Calculated properties

At the r²SCAN level, RuTa₂O₇F (Cmmm, orthorhombic) shows a ⟨V_Bader⟩(Ru) of 10.1 Å³, a ⟨V_Bader⟩(Ta) of 8.6 Å³, a ⟨V_Bader⟩(O) of 12.8 Å³ and a ⟨V_Bader⟩(F) of 12.2 Å³. According to r2SCAN+rVV10, CsYAuTe3 (Cmcm) has a ⟨V_Bader⟩(Cs) of 38.0 Å³, a ⟨V_Bader⟩(Y) of 15.9 Å³, a ⟨V_Bader⟩(Au) of 26.4 Å³ and a ⟨V_Bader⟩(Te) of 42.7 Å³. According to r2SCAN+rVV10, Pb2AuI7 (P-1) has a ⟨V_Bader⟩(Pb) of 26.0 Å³, a ⟨V_Bader⟩(Au) of 23.3 Å³ and a ⟨V_Bader⟩(I) of 43.5 Å³. According to r2SCAN+U, Ba₃La₂Cr₂Ti₃O₁₅ (Cmmm, orthorhombic) has a ⟨V_Bader⟩(Ba) of 20.1 Å³, a ⟨V_Bader⟩(La) of 17.7 Å³, a ⟨V_Bader⟩(Cr) of 7.3 Å³, a ⟨V_Bader⟩(Ti) of 6.8 Å³ and a ⟨V_Bader⟩(O) of 11.8 Å³. At the r²SCAN level, IrAl₃ (Cmcm, orthorhombic) shows a ⟨V_Bader⟩(Ir) of 33.5 Å³ and a ⟨V_Bader⟩(Al) of 8.7 Å³. According to r2SCAN+rVV10, C₉H₁₀N₄O₂ (P-1, triclinic) has a ⟨V_Bader⟩(C) of 8.8 Å³, a ⟨V_Bader⟩(H) of 6.0 Å³, a ⟨V_Bader⟩(O) of 16.6 Å³ and a ⟨V_Bader⟩(N) of 13.8 Å³. According to r2SCAN+rVV10, C₃H₉B₃Cl₉N₃Si₃ (R3c, rhombohedral) has a ⟨V_Bader⟩(Si) of 4.5 Å³, a ⟨V_Bader⟩(B) of 2.4 Å³, a ⟨V_Bader⟩(C) of 15.0 Å³, a ⟨V_Bader⟩(N) of 18.6 Å³, a ⟨V_Bader⟩(H) of 5.8 Å³ and a ⟨V_Bader⟩(Cl) of 33.4 Å³. According to r2SCAN+rVV10, Cs₂ScBr₅ (I4mm, tetragonal) has a ⟨V_Bader⟩(Cs) of 39.2 Å³, a ⟨V_Bader⟩(Sc) of 11.2 Å³ and a ⟨V_Bader⟩(Br) of 40.8 Å³. At the r2SCAN+rVV10 level, LiTlSrBr₄ (P2₁/m, monoclinic) shows a ⟨V_Bader⟩(Li) of 3.5 Å³, a ⟨V_Bader⟩(Tl) of 32.6 Å³, a ⟨V_Bader⟩(Sr) of 19.7 Å³ and a ⟨V_Bader⟩(Br) of 39.6 Å³. According to r²SCAN, ScZr₂In₃ (Cmmm, orthorhombic) has a ⟨V_Bader⟩(Sc) of 13.5 Å³, a ⟨V_Bader⟩(Zr) of 18.8 Å³ and a ⟨V_Bader⟩(In) of 27.1 Å³. At the r2SCAN+rVV10 level, C₅H₆AgN₃O₃ (P1, triclinic) shows a ⟨V_Bader⟩(Ag) of 21.1 Å³, a ⟨V_Bader⟩(C) of 9.8 Å³, a ⟨V_Bader⟩(O) of 15.5 Å³, a ⟨V_Bader⟩(N) of 10.4 Å³ and a ⟨V_Bader⟩(H) of 5.0 Å³. According to r2SCAN+rVV10, Ba₅YS₆ (C2/m, monoclinic) has a ⟨V_Bader⟩(Ba) of 27.6 Å³, a ⟨V_Bader⟩(Y) of 15.8 Å³ and a ⟨V_Bader⟩(S) of 34.4 Å³. At the r2SCAN+U level, Ag₂Co₃(P₂O₇)₂ (P-1, triclinic) shows a ⟨V_Bader⟩(Ag) of 17.7 Å³, a ⟨V_Bader⟩(Co) of 9.8 Å³, a ⟨V_Bader⟩(P) of 2.8 Å³ and a ⟨V_Bader⟩(O) of 13.4 Å³. At the r²SCAN level, La₂Sc (P-62m, hexagonal) shows a ⟨V_Bader⟩(La) of 34.8 Å³ and a ⟨V_Bader⟩(Sc) of 29.3 Å³. At the r²SCAN level, Cr₂Al (P-3m1, trigonal) shows a ⟨V_Bader⟩(Cr) of 14.2 Å³ and a ⟨V_Bader⟩(Al) of 11.9 Å³. At the r2SCAN+rVV10 level, C14H13BN6ORuS (P-1) shows a ⟨V_Bader⟩(S) of 20.7 Å³.